- V2SiTe4 [P21/c]: r2SCAN+rVV10 monolayer electron affinity 3.95 eV, monolayer thickness excluding van der Waals radii 3.62 Å, layer strain upon isolation from the bulk 0.0 %, interlayer spacing in the crystal 7.13 Å, shortest interlayer contact 3.96 Å
- Mn1.25V3.75SiB2 [I4/mcm, No. 140], random substitutional alloy: r2SCAN mean abs. μ_spin in Mn spheres 2.07 μ_B, mean abs. μ_spin in V spheres 0.16 μ_B
- ZnGexSi1−xP2 (x = 0.75) [I-42d, No. 122], random substitutional alloy: HSE06 band gap to the lowest conduction band at (0.5, 0.5, 0) on the Brillouin zone boundary 2.20 eV
- theta-alumina, defect pair of Si on the Al site and a vacancy on the Al sublattice (Si(Al)–V(Al)): PBE0 (remark: the host may rearrange around Si_Al–v_Al(0)) binding energy Eb (positive = bound) for Si(Al) (q = +1) + V(Al) (q = -1) ⇌ (Si(Al)-V(Al)) (q = 0) 0.36 eV
- cubic Sr-Ir-In compound Sr3Ir4In4 [I-43m, No. 217], (211)-oriented surface, Sr (out of SrIrIn) termination above In and, on the other side, IrIn (out of SrIrIn) termination above 2 Ir: r2SCAN average surface energy 1.06 J/m^2, half the trace of the mean surface stress tensor (tensile positive) 1.2 N/m
- Mg2P2Se6 [R-3], S on Se's site, in the growth that favours it most: r2SCAN+rVV10 with HSE06 band edges (remark: further charges may be stable) defect formation energy of the 0 charge state for EF at the valence band edge 0.03 eV
- orthorhombic thulium nickel carbide TmNiC2 [Amm2, No. 38], (111)-oriented surface, C termination above C and Tm and, on the other side, Ni termination above Tm: r2SCAN average surface energy 1.60 J/m^2, half the trace of the mean surface stress tensor (tensile positive) 0.7 N/m
- orthoferrite TmFeO3, (121)-oriented surface, O termination above 2 O, O and O, from the bulk band edges: HSE06 (remark: 4f levels left out) ionization potential 7.31 eV
- monoclinic HfO2 [P21/c], Al on Hf's site next to a vacancy of O: r2SCAN (remark: at or just beyond a band edge in HSE06) (-3/-2) thermodynamic transition level above the valence band edge 4.94 eV
- tetragonal hafnium copper phosphide Hf4CuP [P4/mcc, No. 124], (001)-oriented surface, half a plane of CuP termination above 4 Hf: r2SCAN outward displacement of the outermost Cu atoms relative to the slab centre 0.07 Å, outward displacement of the outermost P atoms relative to the slab centre -0.26 Å
- hexagonal BaZn(BO3)F [P-6, No. 174], vacancy on the O sublattice (V(O)): r2SCAN with HSE06 band edges (remark: further charges may be stable) (0/+2) thermodynamic transition level above the valence band edge 2.94 eV, (0/+2) thermodynamic transition level below the conduction band edge 2.53 eV
- aragonite calcium carbonate, Na on the Ca site (Na(Ca)), growth conditions most conducive to defect formation: r2SCAN with HSE06 band edges (remark: further charges may be stable) defect formation energy of the 0 charge state for EF at the valence band edge 1.00 eV, defect formation energy of the -1 charge state for EF at the valence band edge 2.55 eV
- triclinic RbCON4H [P-1, No. 2], (010)-oriented surface, Rb termination above O: r2SCAN E_surf 0.25 J/m^2
- half-Heusler YNiBi, (111)-oriented surface, Bi termination above Ni and, on the other side, Y termination above Ni: r2SCAN average surface energy 1.47 J/m^2, half the trace of the mean surface stress tensor (tensile positive) 1.4 N/m
- tetragonal mercury cadmium zinc sulfide Hg2CdZnS4 [I-42m, No. 121], vacancy on the Cd sublattice (V(Cd)): r2SCAN with HSE06 band edges (+2/+4) thermodynamic transition level above the valence band edge 0.30 eV, (+2/+4) thermodynamic transition level below the conduction band edge 1.07 eV, (0/+2) thermodynamic transition level above the valence band edge 0.63 eV, (0/+2) thermodynamic transition level below the conduction band edge 0.74 eV, (-2/0) thermodynamic transition level above the valence band edge 0.69 eV, (-2/0) thermodynamic transition level below the conduction band edge 0.68 eV
- hexagonal scandium germanide Sc5Ge3 [P6_3/mcm, No. 193], dilute B on the Ge site (B(Ge)): r2SCAN (remark: with a chemical potential of -2.45 eV for the replaced atom) impurity solution energy relative to its pure element -0.44 eV
- Cu2AlBS4 [I-4], Be on B's site: HSE06 acceptor ionization energy (-1/0) 0.37 eV, (-1/0) thermodynamic transition level below the conduction band edge 2.64 eV
- InxAl1−xP (x = 0.108) [F-43m, No. 216], random substitutional alloy: r2SCAN+rVV10 ΔEf -0.68 eV per atom
- monoclinic gallium oxide, Pd in an interstitial position (Pd(i)): DD-RSH-CAM (remark: further charges may be stable) (+2/+4) thermodynamic transition level above the valence band edge 2.00 eV, (+2/+4) thermodynamic transition level below the conduction band edge 3.73 eV, (+1/+2) thermodynamic transition level above the valence band edge 2.99 eV, (+1/+2) thermodynamic transition level below the conduction band edge 2.74 eV, (0/+1) thermodynamic transition level above the valence band edge 4.07 eV, donor ionization energy (0/+1) 1.65 eV
- half-Heusler TbNiSb, (111)-oriented surface, Sb termination above Ni and, on the other side, Tb termination above Ni: r2SCAN average surface energy 1.67 J/m^2, half the trace of the mean surface stress tensor (tensile positive) 1.3 N/m
- monoclinic Sr3B6O11F2 [P2_1, No. 4], interstitial O (O(i)): r2SCAN with HSE06 band edges unpaired electron count at charge +2 0.00, unpaired electron count at charge +1 1, unpaired electron count at charge 0 0.00, unpaired electron count at charge -1 1, unpaired electron count at charge -2 0.00
- tetragonal silver indium aluminum telluride Ag2InAlTe4 [I-4, No. 82], (110)-oriented surface, AgAlTe2 termination above Te, from the bulk band edges: HSE06 EA 4.10 eV
- monoclinic platinum selenide Pt5Se4 [P2_1/c, No. 14], isolated Al solute atom: r2SCAN (remark: it replaces Pt; with a chemical potential of -0.21 eV for the replaced atom) impurity solution energy relative to its pure element -1.08 eV
- zircon-type lutetium orthovanadate [I4_1/amd, No. 141], vanadium antisite on the Lu site: r2SCAN with HSE06 band edges (+1/+2) thermodynamic transition level above the valence band edge 1.46 eV, (+1/+2) thermodynamic transition level below the conduction band edge 3.02 eV, (0/+1) thermodynamic transition level above the valence band edge 2.19 eV, donor ionization energy (0/+1) 2.29 eV, acceptor ionization energy (-1/0) 3.85 eV, (-1/0) thermodynamic transition level below the conduction band edge 0.63 eV